[DD-PBE0 on HSE06 geometries] monoclinic HfO2, oxygen-site vacancy paired with an indium-for-hafnium substitution (V_O–In_Hf), charge -2, spin 1/2, on the O site with 3 Hf at a mean 2.08 Å, about C1 symmetry, nucleus: Hf with 7 O at 2.04 to 2.26 Å, 5.8 Å from the atom with the most spin (remark: hardly checked against measurements for such a metal; the orbital term is left out, and may be large; the isotropic part lacks core polarization): isotropic ¹⁷⁷Hf hyperfine coupling a = 9.97 MHz, axial ¹⁷⁷Hf hyperfine coupling b (A∥ = a + 2b) = -0.35 MHz